DFT results

Compound & Symmetry & Method & net spin moment [μ_B/atom] \\
\hline
Cd$_{7}$MgAg$_{16}$Si$_{8}$S$_{32}$ & Cm, monoclinic & r2SCANh & 0.00 \\
1T-ZrS2 & P-3m1 & rev-vdW-DF2 & 0.00 \\
Ga$_{5}$AgS$_{8}$ & P-42m, tetragonal & HSE06 & 0.00 \\
HfCa$_{48}$Ge$_{7}$O$_{64}$ & Fm-3m, cubic & r2SCAN & 0.00 \\